Computed values

We ran PBE0-D3(BJ)/SMD//B3LYP-D4 on Si-N bond scission by aqueous HF in Si(NH2)2(OH)-NHSiH3 (a model cluster for Si3N4) (4 added explicit waters, c(etchant) = 1 mol/L, along the associative path) (remark: this method missed its lab check) and found that its Gibbs free energy of association of the separated reactants into the reactant complex at 25 °C is -7.5 kJ mol⁻¹, its first transition-state free energy referenced to the reactants at infinite separation (silicon–fluorine bond formation, 25 °C) is 12.3 kJ mol⁻¹, its G_rel of the 1st intermediate (adduct, T = 25 °C, referenced to separated reactants) is -40.7 kJ mol⁻¹, its ΔG‡(TS2, H transfer) measured from the separated reactants at 25 °C is 6.8 kJ mol⁻¹, its relative free energy at 25 °C of the adduct formed as the second intermediate, with the sum of the isolated reactants set to zero is 4.8 kJ mol⁻¹ and its Gibbs free energy of TS3 (2 H transfers) relative to the separated reactants at 25 °C is 10.3 kJ mol⁻¹. We ran r2SCAN-D4/SMD//B3LYP-D4 on hydrolytic cleavage of the tungsten–oxygen bond of the WO3 model compound WO2(OH)-OWO2OH by H2O in an aqueous medium (hydrolysis pathway, in pure water, 3 extra water molecules treated explicitly) (remark: this method missed its lab check; includes the metal's uptake of water; the metal may hold too few waters; forms with a further bridge, which can be much lower, were left out) and found that its Gibbs free energy of association of the separated reactants into the reactant complex at 25 °C is -51.1 kJ mol⁻¹, its Gibbs energy of the activated complex for tungsten–oxygen bond rupture minus that of the isolated reactants at 25 °C is -18.7 kJ mol⁻¹ and its free energy of the product complex with respect to the isolated reactants at 25 °C is -20.6 kJ mol⁻¹. We ran PBE0-D3(BJ)/SMD//B3LYP-D4 on the wet acid-etch step hydrolysing the Hf-O bond of Hf(OSiH3)2(OH)-OSiH3, a cluster model of Hf silicate, with H3O⁺ in water (extra explicit H2O: 3, etchant: 1 mol/L, reaction type: hydrolysis) (remark: this method missed its lab check; includes the metal's uptake of water; the metal may hold too few waters; forms with a further bridge, which can be much lower, were left out) and found that its Gibbs free energy of association of the separated reactants into the reactant complex at 25 °C is -53.3 kJ mol⁻¹, its Gibbs energy of the activated complex for hafnium–oxygen bond rupture minus that of the isolated reactants at 25 °C is 11.3 kJ mol⁻¹ and its free energy of the product complex with respect to the isolated reactants at 25 °C is -16.1 kJ mol⁻¹. We ran ωB97M-V/C-PCM//B3LYP-D4 on Si(SiH3)2F-H + H3O⁺ (aq), acid hydrolysis of the Si-H bond (Si cluster) (3 added explicit waters, c(etchant) = 1 mol/L, along the associative path) (remark: this method missed its lab check; probably too high, as the hydronium must stay beside the bond) and found that its Gibbs free energy of association of the separated reactants into the reactant complex at 25 °C is 44.4 kJ mol⁻¹, its free energy of the adduct intermediate relative to the isolated reactants at 25 °C is 71.2 kJ mol⁻¹, its free-energy change at 25 °C on going from the separated reactants to the second transition state (in which Si–H breaks and 2 H transfers occur) is 117.4 kJ mol⁻¹ and its free energy of the product complex with respect to the isolated reactants at 25 °C is -32.5 kJ mol⁻¹. When Ge-Ge bond cleavage by HF in the germanium cluster model GeH2(GeH3)-GeH3 in water (6 additional explicit water molecules, 1 M etchant, direct pathway without adduct formation) is calculated with ωB97M-V/C-PCM//B3LYP-D4 (remark: this method missed its lab check), the Gibbs free energy of association of the separated reactants into the reactant complex at 25 °C is 43.6 kJ mol⁻¹, the Gibbs energy of the transition state relative to the separated reactants (Ge-F forming, Ge-Ge breaking and H transfer, 25 °C) is 166.7 kJ mol⁻¹ and the free energy of the product complex with respect to the isolated reactants at 25 °C is 59.8 kJ mol⁻¹. When Zr-N cleavage by aqueous HF2⁻ etchant on surface-oxidized Zr nitride (surface cluster model Zr(OH)3-NHZr(OH)3) (3 additional explicit H₂O, etchant at 1 mol L⁻¹, path starting with binding of the new group at the metal center) is calculated with PBE0-D3(BJ)/SMD//B3LYP-D4 (remark: this method missed its lab check; includes the metal's uptake of water; the metal may hold too few waters; forms with a further bridge, which can be much lower, were left out), the Gibbs free energy of association of the separated reactants into the reactant complex at 25 °C is -113.0 kJ mol⁻¹, the first transition-state free energy referenced to the reactants at infinite separation (zirconium–fluorine bond formation, 25 °C) is -89.2 kJ mol⁻¹, the ΔG of the first intermediate (bond unbroken, new non-aqua ligand on the metal) vs. separated reactants at 25 °C is -144.1 kJ mol⁻¹, the Gibbs energy of the Zr–F bond-forming transition state (TS2) at 25 °C measured from the reactants at infinite separation is -126.0 kJ mol⁻¹, the relative free energy of the bond-intact second intermediate bearing a new non-aqua ligand on the metal (25 °C, sum of isolated reactants set to zero) is -183.2 kJ mol⁻¹ and the ΔG(TS3, Zr–N cleavage) vs. separated reactants at 25 °C is -121.9 kJ mol⁻¹. We ran ωB97M-V/SMD//B3LYP-D4 on the aqueous cleavage of the Si-As bond of SiH2(OH)-AsH2 (a cluster model of arsenic-doped silicon) by NH2O⁻ (3 further explicit waters, etchant at 1 mol/L, associative path) (remark: this method missed its lab check) and found that its Gibbs free energy of association of the separated reactants into the reactant complex at 25 °C is -18.6 kJ mol⁻¹, its first transition-state free energy referenced to the reactants at infinite separation (silicon–oxygen bond formation, 25 °C) is 15.7 kJ mol⁻¹, its G_rel of the 1st intermediate (adduct, T = 25 °C, referenced to separated reactants) is -12.2 kJ mol⁻¹, its Gibbs free energy of the second intermediate (bond cleaved, new group on the central atom) relative to the separated reactants at 25 °C is -31.7 kJ mol⁻¹, its Gibbs free energy change at 25 °C from the isolated reactants to the third transition state (transfer of hydrogen) is -18.5 kJ mol⁻¹ and its free energy of the product complex with respect to the isolated reactants at 25 °C is -77.1 kJ mol⁻¹. We ran PBE0-D3(BJ)/SMD//B3LYP-D4 on H3O⁺-assisted cleavage of the Si–N bond by HF in water for the Si(OH)3-NHSi(CH3)3 cluster model of SiCN (reactants plus 3 explicit H2O, preformed etchant complex conc. 1 M, associative mechanism) (remark: this method missed its lab check) and found that its Gibbs free energy of association of the separated reactants into the reactant complex at 25 °C is -12.9 kJ mol⁻¹, its first transition-state free energy referenced to the reactants at infinite separation (silicon–fluorine bond formation, 25 °C) is 11.4 kJ mol⁻¹, its free energy of the adduct intermediate relative to the isolated reactants at 25 °C is -36.6 kJ mol⁻¹, its G(TS2) − G(separated reactants) for the Si–N bond-breaking step at 25 °C is -2.9 kJ mol⁻¹ and its free energy of the product complex with respect to the isolated reactants at 25 °C is -91.0 kJ mol⁻¹.